Calculated properties

Task: estimate the rSCAN result for YAgTeS (Cmm2).
Answer: YAgS2–YAgTe2 mixing energy (P-421m endmembers as reference) 28.21 meV/atom